* reaction SiCH₃* + H* → CH₄* + Si* on Ru(0001): r²SCAN+rVV10//rev-vdW-DF2 (remark: the same calculation in rev-vdW-DF2 missed its lab check; only an estimate, as no saddle converged) energy barrier measured from the isolated adsorbed reactants 2.36 eV
* clean Si(001)-(2×1) apart from the reaction site, reaction SnH2* → SnH* + H* (decomposition of an adsorbed fragment; the group's H moves to a surface Si atom that is bonded to its site) bridging neighbouring atoms of two dimers in one row (Si and Si), periodic surface cell, 2.36 nm²: RPBE//r²SCAN+rVV10 (remark: not checked against measurements; a state with two lone dangling bonds may have a lower, spin-polarized form) reaction energy, E(products) − E(reactants) -0.63 eV
* Be-alloyed rock-salt MgO containing 4 Be in place of Mg per 16 formula units, lowest arrangement found, stress-free, space group Pmn21: r²SCAN+rVV10 (remark: not checked against measurements) proportion of the valence band edge derived from oxygen states 0.96, relative contribution of O orbitals to the CB edge 0.48, relative contribution of Be orbitals to the CB edge 0.26, relative contribution of Mg orbitals to the CB edge 0.25
* the (111) surface of cubic P-43m HfO2, bare, lowest termination found: r²SCAN+rVV10 (remark: not checked against measurements; keeps its phase only while its symmetry is held) surface energy 1.48 J/m²
* gas-phase dissociative ionization e⁻ + GeCpMe3 → GeCpMe2 + CH3⁺ + 2 e⁻: PBE0-D3(BJ)//ωB97X-D3(BJ) (remark: not checked against measurements) thermochemical threshold Eth(0 K) 13.29 eV
* fluorinated α-Al2O3(0001), with 15.3 bridging F per nm², etch step *AlF3 + HF(g) → *AlF3-F + H (on 1 O) (HF splitting its H-F bond), 1.37 nm² cell: r²SCAN+rVV10 (remark: not checked against measurements; a lower path may exist; a surface atom is also pulled from its site; the reacting atom has left the lattice) back-reaction barrier 3.34 eV
* cubic aluminum phosphide in F4̄3m, 3-layer microtwin on (111), both interfaces combined, period 57 Å: HSE06 on r²SCAN geometries (remark: not checked against measurements) computed Eg without the fault 2.281 eV
* the gas-phase reaction CdF2 → CdF + F: PBE0-D3(BJ) bond dissociation energy at 298 K (as an enthalpy) 416.7 kJ/mol, reaction entropy change at 298 K, 1 bar 138 J/(mol K)
* H–N bond cleavage in adsorbed NH on Co(0001), leaving H* and N*: harmonic transition-state theory on optB88-vdW//rev-vdW-DF2 (remark: the same calculation in rev-vdW-DF2 missed its lab check on barriers) log10(kf/s⁻¹) at 200 °C 1.6, log10(kf/s⁻¹) at 300 °C 3.6, log10(kf/s⁻¹) at 400 °C 5.1, 300 °C reverse rate constant per site at unit coverages, log10(k/s⁻¹) 3.8
* gas-phase reaction SnH2(NCMe) → SnH2 + MeCN, NCMe: acetonitrile: ωB97M-V//PBE0-D3(BJ) (remark: not checked against measurements) bond dissociation energy at 298 K (as an enthalpy) 56.2 kJ/mol, G(products) − G(reactants) at 298 K and 1 bar 21 kJ/mol, G(products) − G(reactants) at 500 K and 1 bar -6 kJ/mol, G(products) − G(reactants) at 700 K and 1 bar -31 kJ/mol
* gaseous Ru(N2), name: (dinitrogen)ruthenium: ωB97X-D3(BJ) r(Ru-N) (center to ligand) 1.875 Å
* splitting of a free TaCl₂Br₃ molecule into neutral TaCl₂Br₂ and Br fragments: ωB97M-V//ωB97X-D3(BJ) (remark: not checked against measurements) 0 K bond dissociation energy 2.68 eV